GdInAl3 in I4mm; HSE06 (remark: not the ground state); elastic stiffness coefficient c44 -36.50 GPa; largest atomic spin magnetic moment 7.255 Bohr magnetons
rhombohedral Zn6MgS6Se in R3m; PET-OMat-S (machine-learned potential); elastic stiffness coefficient c44 23.63 GPa; Poisson's ratio (Voigt–Reuss–Hill average) 0.303; polycrystalline longitudinal elastic wave velocity v_l 5.189 km s⁻¹; shear sound speed (polycrystalline) 2.760 km s⁻¹; Debye characteristic temperature from elastic data 332.4 K